{"formula": "amorphous multicomponent oxide with In, Ga and Zn cations in a mole ratio of 1:3:6", "case": "O atom (bonded to 1 Ga and 3 Zn; 3.24 Å from the defect) at an O vacancy (charge +2; the missing O was bonded to 1 In and 3 Zn; nearest metals Zn at 2.2 Å, In at 2.4 Å, Zn at 2.8 Å, Ga at 3.0 Å and Zn at 3.0 Å)", "xc": "HSE06 on r2SCAN geometries", "remark": "such values missed their lab check; a learned potential made the glass", "nuclear quadrupole coupling constant C_Q of ¹⁷O [MHz]": 2.29}
{"formula": "α-cristobalite SiO2(101) with 4.9 single silanols per nm²", "case": "N atom (in a molecule with no bond to the surface; bonded to 3 H; accepting an H bond from O, donating an H bond to O) of intact adsorbed NH3, coverage 0.61 per nm²", "xc": "r2SCAN+rVV10", "minimum bond distance r_min(N–H) [Å]": 1.01, "maximum bond distance r_max(N–H) [Å]": 1.02, "H···A hydrogen-bond length (accepted from O) [Å]": 1.61, "H···O distance of the donated hydrogen bond [Å]": 2.23, "z − z(top heavy atom of the adsorbate-free surface) [Å]": 1.4}